DFT results

According to r2SCAN+rVV10, the polar Pca2₁ phase of HfO$_{2}$ with 6.25 cat.% Y and compensating vacancies on 1.56% of O sites, the Y filling adjacent cation planes perpendicular to b in turn (homogeneous switching via polar/spacer layer exchange, stress-free Hf$_{30}$Y$_{2}$O$_{63}$ cell) (remark: this method missed its lab check; another path to the same state is lower; real films switch at far lower fields) has an intrinsic coercive field from the maximum slope of the switching path, forward of 18.3 MV/cm and an ideal coercive field from the steepest point of the switching energy profile, backward of 17.5 MV/cm.
At the HSE06-D3//r2SCAN+rVV10 level, XeF$_{2}$ adsorbed on hydroxylated m-HfO$_{2}$(-111), 2.3 terminal + 2.3 bridging OH nm⁻² (coverage 0.76 per nm², reacted: split into Xe (on Hf) and 2 × F (on Hf), 2 Xe-F bonds opened) (remark: not checked against measurements; other products may be lower) shows a reactive adsorption energy from the gas (negative if exothermic) of -3.62 eV.
According to PBE0-D3(BJ)//ωB97X-D3(BJ), gaseous BH3(thf) (name: trihydrido(tetrahydrofuran)boron) (remark: not checked against measurements; the ion is at best metastable) has an anion vertical detachment energy (anion consists of loosely bound fragments) of 0.45 eV.
According to rev-vdW-DF2, the elementary step PH$_{3}$* + * → PH$_{2}$* + H* on Mo(110) (remark: this method missed its lab check; no saddle, as the path falls straight to the products; a reactant or product has no intact minimum; further bonds break past the saddle) has a top of the proposed energy profile, with the gas-phase reactant as the zero of energy of -1.69 eV.
According to RPBE//rev-vdW-DF2, the dissociation of adsorbed HCN into adsorbed CN and H on the Si/Ti-terminated Ti$_{5}$Si$_{3}$(0001) surface (remark: its magnetic state may differ from rev-vdW-DF2's; the program warned about an electronic state) has a transition-state energy relative to the adsorbed reactant of 1.80 eV.
At the r2SCAN level, charge-compensated Ga-doped tetragonal Hf$_{0.5}$Zr$_{0.5}$O$_{2}$ (P42/nmc) with Ga on 12.5% of cation sites and vacancies on 3.12% of O sites (epitaxially strained to the (001) plane of the polar phase at 0% biaxial strain, in its own lowest-energy orientation, single Hf$_{14}$Zr$_{14}$Ga$_{4}$O$_{62}$ SQS) (remark: not checked against measurements; the tetragonal cell is distorted, and is tetragonal only on average) shows a shortest pseudocubic lattice parameter of 5.027 Å, a middle pseudocubic lattice parameter of 5.067 Å and a maximum pseudocubic lattice parameter of 5.272 Å.
According to CCSD(T) with measured sublimation enthalpies and rev-vdW-DF2's formation energy of the solid, the reaction 7 AlH3(N(CH3)3)(g) + Ti(CH3)Cl3(g) → Al3Ti(s) + AlH2(CH3)(g) + 3 AlH2Cl(g) + 7 N(CH3)3(g) + 13/2 H2(g) has a reaction enthalpy at 298 K of 2.51 eV.
At the ωB97M-V//ωB97X-D3(BJ) level, gaseous IrCl2 (name: iridium dichloride) (remark: not checked against measurements) shows a vertical IP of 10.10 eV, an adiabatic IE of 10.08 eV, a vertical EA of 2.88 eV, an adiabatic electron affinity of 3.04 eV and an anion VDE of 3.14 eV.
According to harmonic transition-state theory on optB88-vdW//rev-vdW-DF2, the reaction of adsorbed H$_{2}$ with adsorbed F to form adsorbed HF and adsorbed H on iridium (211) (remark: the same calculation in rev-vdW-DF2 missed its lab check on barriers; the program warned about an electronic state; the path may rise further; only an estimate, as no saddle converged) has a log10(k$_{f}$/s⁻¹) at 200 °C, per site at unit coverages of 9.5, a log10(k$_{f}$/s⁻¹) at 300 °C, per site at unit coverages of 9.7, a log10(k$_{f}$/s⁻¹) at 400 °C, per site at unit coverages of 9.9 and a log10 of the backward rate constant in site⁻¹ s⁻¹ at 300 °C and unit coverages of 7.5.
At the LC-ωPBE-D3(BJ)/SMD//B3LYP-D4 with no outer waters and a literature proton hydration energy level, the aqueous half-reaction [CoF3(H2O)3] + e⁻ ⇌ [CoF3(H2O)2]⁻ + H2O (remark: the same calculation in ωB97M-V/SMD missed its lab check; the method's mean absolute error on like measurements is 0.44 V) shows a standard electrode potential relative to the standard hydrogen electrode (SHE) of 1.50 V.
At the DD-PBE0 level, oxygen interstitial defect in a-In-Ga-O, In/Ga = 1/2 (site of a peroxide dumbbell at defect charge 0, one O lying 1.95 Å from Ga and 2.20 Å from In, its partner 2.02 Å from Ga and 2.17 Å from In) (remark: a learned potential made the glass; not checked against measurements, and a related check on crystals missed; a single hole may be bound too weakly; one site in one model) shows a charge-state transition level (0/-) under the CBM of 1.15 eV, a charge-state transition level (-/2-) under the CBM of 1.82 eV, a charge-state transition level (0/-) referenced to the VBM of 2.77 eV and a charge-state transition level (-/2-) referenced to the VBM of 2.11 eV.
According to ωB97M-V/C-PCM//B3LYP-D4, the Si–N bond-breaking reaction between H$_{2}$F$_{3}$⁻ and a cluster mimicking silicon nitride (Si(OH)$_{3}$-NHSiH$_{3}$) under aqueous conditions (associative attack at 1 molar etchant, with 3 more water molecules included explicitly) (remark: this method missed its lab check; the change with temperature is unreliable; ωB97M-V's Si-N barriers are far below those from measured etch rates) has a common logarithm of the transition-state theory (TST) rate per bond per second in 1 molar etchant at 80 °C of 2.3.